crystal  space group  system  theory  remark  result
amorphous Ga-Zn mixed oxide with a molar Ga-to-Zn ratio of 2:1  -  O atom (neighbours Ga at 1.84 Å (which has 4 O), Ga at 1.95 Å (3 O), Zn at 2.03 Å (4 O), Zn at 2.38 Å (5 O); 3.26 Å from the defect) at an O vacancy (charge 0; the missing O was bonded to 2 Ga and 1 Zn; nearest metals Ga at 1.5 Å, Ga at 1.5 Å, Zn at 2.3 Å, Ga at 2.9 Å and Ga at 3.3 Å)  HSE06 on r2SCAN geometries  such values missed their lab check; a learned potential made the glass  NQCC C_Q for ¹⁷O -3.87 MHz; EFG asymmetry parameter η 0.78
reaction Sc(CH3C(O)CHC(CH2)O)* → Sc* + CH3C(O)CHC(CH2)O* on Sc/Si-terminated ScSi(010) (axes c < a < b)  -  -  harmonic transition-state theory on rev-vdW-DF2  this method missed its lab check on barriers; the saddle has no imaginary mode on a rigid slab  log10 of the forward rate coefficient in s⁻¹ at 200 °C -7.1; log10 of the forward rate coefficient in s⁻¹ at 300 °C -3.5; log10 of the forward rate coefficient in s⁻¹ at 400 °C -0.9; log10(k_rev/s⁻¹) at 300 °C, per site at unit coverages 9.2
MgO(111) after surface hydroxylation, with 13.1 OH/nm² in bridging positions  -  surface O atom (bonded to H and 2 Mg, and to Si of the adsorbate; donating an H bond to Cl; 0.3 Å above the adsorbate-free surface's top heavy atom; one of 2 alike) beside reacted SiH2Cl2 (split into SiH2 (on O) and 2 × Cl (with no bond to the surface)), areal coverage of 1.09 per square nanometer  r2SCAN ΔSCF on r2SCAN+rVV10 geometries  its lab check passed, but had no case like this; other products may be lower  O 1s binding energy (referenced to the vacuum level of the adsorbate-free surface, calibrated to one measured line) 535.01 eV; O 1s chemical shift referenced to the substrate's own O 1s line 2.78 eV; initial-state component of the O 1s binding energy shift with respect to the substrate line 2.56 eV; final-state contribution to the O 1s core-level shift relative to the substrate peak 0.22 eV
bare Mo(110)  -  band of the rock of CH3 bonded to Mo and Si (the 3rd highest in wavenumber of 3 such; one mode per cell) at the reacting site after the step SiHMe3 → SiMe3* + H*, 1.1 nm² cell  GGA-PBEsol  not checked against measurements; the product may have lower forms  out-of-plane IR intensity per cell 0.0 km/mol
Al3Ni  Pnma  V_Al-O_i, Al vacancy at Wyckoff 8d  RPBE + defect scattering theory  not checked against measurements; only metastable, as the same atoms are lower as a pair; another form has nearly the same energy  direction-averaged residual resistivity per atomic percent in the dilute limit 36.5 μΩ cm per at.%
amorphous In-Zn mixed oxide with a molar In-to-Zn ratio of 5:1  -  In atom (bonded to 5 O; to 6 O without the defect; 2.56 Å from the defect) at an O vacancy holding one H (charge +1; as H on metal; the missing O was bonded to 3 In and 1 Zn; nearest metals In at 2.1 Å, In at 2.2 Å, In at 2.6 Å, Zn at 3.3 Å and In at 3.4 Å)  HSE06 on r2SCAN geometries  such values missed their lab check, which had only other elements; a learned potential made the glass  QCC C_Q for In-115 -329 MHz
non-crystalline In–Ga–Zn oxide with [In]:[Ga]:[Zn] = 5:1:6  -  O atom (bonded to 1 In, 1 Ga and 2 Zn; 2.96 Å from the defect) at interstitial H (charge +1; as a hydroxyl; nearest metals In at 2.4 Å, Zn at 2.5 Å, In at 2.6 Å, In at 2.7 Å and In at 3.0 Å)  HSE06 on r2SCAN geometries  such values missed their lab check; a learned potential made the glass  NQCC C_Q for ¹⁷O -2.01 MHz
inverse spinel Zn2SnO4  P4122  Be_Zn, 4a site, CN = 6 (O), d_avg = 2.13 Å  r2SCAN with HSE06 band edges + a polaron self-interaction correction  such peaks were too low in GaN  emission maximum assuming radiative electron capture by a center of charge +1 1.77 eV
Co  Fm-3m  pair of substitutional manganese (replacing cobalt) and interstitial carbon atoms, 108-site cell, pair distance 3.96 Å, 1 common host neighbour, C with 6 Co neighbours, moments antiparallel  RPBE on rescaled r2SCAN geometries  not checked against measurements  E_bind (> 0 attractive, < 0 repulsive) -0.021 eV
CuAu-ordered GaAlAs2  P-4m2  K on Ga's site, an ordered alloy  DD-RSH-CAM  a charge may not be stable; unreliable, as a larger cell changes the relaxation energy greatly  structural relaxation energy after a defect of charge -2 captures a hole 0.21 eV; average vibrational quantum for hole capture by a center of charge -2 22 meV
C_Hf near the a-HfO2/a-InGaZn4O7 interface  -  a-HfO2 side, 1.2 Å from interface 1, site with 5 O nearest neighbors  HISS  one site in one model; includes a wider rearrangement of the stack; involves a charge at which the stack's own anions bond to each other; the same calculation in HSE06 missed its lab check  Hubbard U of the defect level, U_eff, with q = +1 as the middle charge state -1.29 eV
amorphous SiO2 with 4.1 OH per nm²  -  band of the Si-O stretch of O bonded to Hf and Si (mixed with the Si-O stretch of OH bonded to Si; one mode per cell) at the reacting site before the step O-H* + O-Hf(C5H5)(NMe2)2* → (O)2Hf(C5H5)(NMe2)* + HNMe2 (earlier: HfCp(NMe2)3 binds at O-H and loses NMe2 as HNMe2), 1.5 nm² cell  r2SCAN+rVV10  not checked against measurements; one small patch, and a learned potential made the glass  out-of-plane IR intensity per cell 23 km/mol
amorphous In-Ga mixed oxide with a molar In-to-Ga ratio of 1:5  -  O atom (bonded to 1 In and 2 Ga at 1.83 to 2.10 Å), quenched structure 4, no defects  r2SCAN with semicore states  such values missed their lab check; a learned potential made the glass  NQCC C_Q for ¹⁷O 5.72 MHz
cubic Y2O3  Ia-3  Bi_Y, charge -1, spin 1/2, on the Y site with 6 O at a mean 2.28 Å, about C3 symmetry, nucleus: Y with 6 O at 2.19 to 2.38 Å, 3.56 Å from the atom with the most spin, mean of 3 alike  r2SCAN on HSE06 geometries  this charge is never the stable one; the isotropic part lacks core polarization  isotropic HFCC of ⁸⁹Y 0.51 MHz; A_dip(⁸⁹Y) (A∥ = A_iso + 2A_dip) -0.34 MHz
ordered Ga0.25Al0.75P  P-43m  Sn_Ga, ordered alloy, chemical potentials referenced to the elemental phases  r2SCAN with HSE06 band edges  not checked against measurements  defect formation energy at mid-gap 1.01 eV; thermodynamically stable charge state at E_F = E_VBM + E_g/2 1 e
O vacancy near the interface of amorphous SiO2 on rutile SnO2(101)  -  1.9 Å into the rutile SnO2 from interface 1, total charge +1, reaction: H in the O vacancy → the vacancy + H on a nearby anion  r2SCAN + transition-state theory with a kT/h prefactor  one path at one site in one model; a route with other bond changes is lower; not checked against measurements  log10 of the ZPE-corrected forward rate constant in s⁻¹ at 125 °C -11.2; log10 of the ZPE-corrected forward rate constant in s⁻¹ at 400 °C -1.1; log10(k_rev/s⁻¹) with zero-point energy correction at 125 °C -12.4; log10(k_rev/s⁻¹) with zero-point energy correction at 400 °C -1.8